## w-AlN, Hf substituting for Al next to C substituting for N (Hf_Al–C_N), charge +1, spin 1/2, about C3v symmetry, nucleus: N with 4 Al at 1.90 to 1.95 Å, 5.09 Å from the atom with the most spin
HSE06 results
smallest-magnitude principal value of the ¹⁴N hyperfine tensor: 0.00 MHz
¹⁴N A-tensor eigenvalue of intermediate magnitude: 0.00 MHz
largest-magnitude principal value of the ¹⁴N hyperfine tensor: 1.40 MHz
core-polarization contribution to the ¹⁴N isotropic hyperfine coupling constant: -0.41 MHz

## wurtzite GaN (P63mc), B on Ga's site next to Mn on Ga's site, charge +2, spin 1, about Cs symmetry, nucleus: N with 1 Mn at 1.69 Å and 2 Ga at 2.00 Å, 1.69 Å from the atom with the most spin
HSE06 results
smallest-magnitude principal value of the ¹⁴N hyperfine tensor: -0.89 MHz
¹⁴N A-tensor eigenvalue of intermediate magnitude: -3.46 MHz
largest-magnitude principal value of the ¹⁴N hyperfine tensor: -7.85 MHz
core-polarization contribution to the ¹⁴N isotropic hyperfine coupling constant: 2.75 MHz